With r2SCAN+rVV10, we obtain for a C atom (in a molecule with no bond to the surface; bonded to 3 H and N; one of 8 alike) of intact adsorbed Sn(NMe2)4 on β-Si3N4(0001) with 6.0 NH2 and 6.0 NH per nm² (coverage 0.67 per nm²) a length of the shortest carbon–hydrogen bond of 1.09 angstrom, a longest C–H bond length of 1.10 angstrom, a C–N bond length of 1.45 angstrom and a perpendicular height above the outermost heavy atom of the adsorbate-free substrate of 3.5 angstrom. Calculations on a C atom (bonded to 3 H and Si; one of 3 alike) of intact adsorbed SiMe3(OH) on bare (111)-oriented copper surface (at a coverage of 1.14/nm²) with r2SCAN+rVV10 yield a length of the shortest carbon–hydrogen bond of 1.09 angstrom, a longest C–H bond length of 1.10 angstrom, a C–Si bond length of 1.85 angstrom and a perpendicular height above the outermost heavy atom of the adsorbate-free substrate of 3.4 angstrom. Calculations on a C atom (in C9H24HfN3; bonded to 3 H and N; C-N 1.47 Å) of reacted Hf(NEtMe)4 (split into C9H24HfN3 (on Al and N) and C3H8N (on Al)) on pristine AlN (10-10) facet (at a coverage of 0.59/nm²) with r2SCAN+rVV10 (remark: other products may be lower) yield a length of the shortest carbon–hydrogen bond of 1.08 angstrom, a longest C–H bond length of 1.10 angstrom and a perpendicular height above the outermost heavy atom of the adsorbate-free substrate of 2.7 angstrom. With r2SCAN+rVV10, we obtain for a C atom (in C6H7; bonded to 3 H and C) of reacted Pt(MeCp)Me3 (split into C2H6Pt (on Ni and Si), C6H7 (on Ni and Si) and CH3 (on Si)) on clean NiSi(010) slab (Miller indices referred to the Pnma cell with b shortest) (at a coverage of 0.89/nm²) (remark: the thin slab distorts; the surface is metastable, as it has a lower form; other products may be lower) a length of the shortest carbon–hydrogen bond of 1.09 angstrom, a longest C–H bond length of 1.10 angstrom, a C-C bond distance of 1.49 angstrom and a perpendicular height above the outermost heavy atom of the adsorbate-free substrate of 3.0 angstrom. Calculations on a C atom (bonded to 3 H and Al, and to Hf of the surface) of intact adsorbed AlMe3 on HfO2(001) (monoclinic, clean surface) (at a coverage of 0.95/nm²) with r2SCAN+rVV10 (remark: the surface is metastable, as it has a lower form; at best metastable, as a reacted form is lower) yield a length of the shortest carbon–hydrogen bond of 1.09 angstrom, a longest C–H bond length of 1.10 angstrom, a C–Al bond length of 2.14 angstrom, an adsorbate–surface C–Hf bond length of 2.43 angstrom and a perpendicular height above the outermost heavy atom of the adsorbate-free substrate of 1.4 angstrom. With r2SCAN+rVV10, we obtain for a C atom (in C6H17HfN2S; bonded to 3 H and N; one of 2 alike) of the adsorbed product of the step O-Hf(NEtMe)3* + H2S → O-Hf(NEtMe)2(SH)* + HNEtMe (earlier: Hf(NEtMe)4 binds at O-H and loses NEtMe as HNEtMe) on OH-terminated α-cristobalite SiO2(101) bearing 4.9 single Si–OH groups per square nanometer (at a coverage of 0.61/nm²) (remark: the product may have lower forms) a length of the shortest carbon–hydrogen bond of 1.09 angstrom, a longest C–H bond length of 1.10 angstrom, a C–N bond length of 1.45 angstrom and a perpendicular height above the outermost heavy atom of the adsorbate-free substrate of 3.9 angstrom. With r2SCAN+rVV10, we obtain for a C atom (in C2H5; bonded to 3 H and C; one of 2 alike) of reacted GaEt3 (split into C2H5Ga (on Pt) and 2 × C2H5 (on Pt)) on bare (111)-oriented platinum surface (at a coverage of 0.94/nm²) (remark: other products may be lower) a length of the shortest carbon–hydrogen bond of 1.09 angstrom, a longest C–H bond length of 1.10 angstrom, a C-C bond distance of 1.51 angstrom and a perpendicular height above the outermost heavy atom of the adsorbate-free substrate of 2.9 angstrom. With r2SCAN+rVV10, we obtain for a C atom (bonded to 3 H and C; one of 2 alike) of intact adsorbed acetylacetone (enol) on pristine GaN (10-10) facet (at a coverage of 1.01/nm²) (remark: at best metastable, as a reacted form is lower) a length of the shortest carbon–hydrogen bond of 1.09 angstrom, a longest C–H bond length of 1.10 angstrom, a C-C bond distance of 1.52 angstrom and a perpendicular height above the outermost heavy atom of the adsorbate-free substrate of 2.3 angstrom. With r2SCAN+rVV10, we obtain for a C atom (bonded to 2 H, N and C; one of 3 alike) of intact adsorbed NEt3 on hydroxylated (-111) surface of monoclinic ZrO2 with 4.5 bridging OH groups per nm² (at a coverage of 0.75/nm²) a length of the shortest carbon–hydrogen bond of 1.09 angstrom, a longest C–H bond length of 1.10 angstrom, a C–N bond length of 1.47 angstrom, a C-C bond distance of 1.51 angstrom and a perpendicular height above the outermost heavy atom of the adsorbate-free substrate of 1.8 angstrom. Calculations on a C atom (in C5H12CuNO; bonded to 3 H and N; one of 2 alike) of the adsorbed product of the step Si-H* + Cu(dmap)2 → Si-Cu(dmap)* + Hdmap (dmap = 1-dimethylamino-2-propoxo) on H-terminated Si(100)-(2×1) (one H per dimer atom) (at a coverage of 0.85/nm²) with r2SCAN+rVV10 (remark: the product may have lower forms) yield a length of the shortest carbon–hydrogen bond of 1.09 angstrom, a longest C–H bond length of 1.10 angstrom, a C–N bond length of 1.47 angstrom and a perpendicular height above the outermost heavy atom of the adsorbate-free substrate of 3.0 angstrom. Calculations on a C atom (bonded to 3 H and C) of intact adsorbed EtSH on bare Pd(111) (coverage 0.95 per nm²) with r2SCAN+rVV10 yield a length of the shortest carbon–hydrogen bond of 1.09 angstrom, a longest C–H bond length of 1.10 angstrom, a C-C bond distance of 1.51 angstrom and a perpendicular height above the outermost heavy atom of the adsorbate-free substrate of 3.4 angstrom. Calculations on a C atom (in CH3Al; bonded to 3 H and Al) of the adsorbed product of the step AlMe2* → AlMe* + Me* (earlier: AlMe3 monomer dissociates at its bond to Me) on pristine (10-10)-oriented slab of wurtzite-phase ZnO (at a coverage of 0.75/nm²) with r2SCAN+rVV10 (remark: the product may have lower forms) yield a length of the shortest carbon–hydrogen bond of 1.09 angstrom, a longest C–H bond length of 1.10 angstrom, a C–Al bond length of 1.98 angstrom and a perpendicular height above the outermost heavy atom of the adsorbate-free substrate of 2.0 angstrom. With r2SCAN+rVV10, we obtain for a C atom (in C14H20HfO; bonded to 3 H and Hf, and to 2 Mo of the surface) of reacted Hf(MeCp)2Me(OMe) (rearranged) on bare (110)-oriented molybdenum surface (at a coverage of 0.65/nm²) (remark: other products may be lower) a length of the shortest carbon–hydrogen bond of 1.09 angstrom, a longest C–H bond length of 1.15 angstrom, a C–Hf bond length of 2.84 angstrom, a minimum C–Mo bond distance to the substrate of 2.36 angstrom, a longest C–Mo bond length to the surface of 2.39 angstrom and a perpendicular height above the outermost heavy atom of the adsorbate-free substrate of 2.1 angstrom.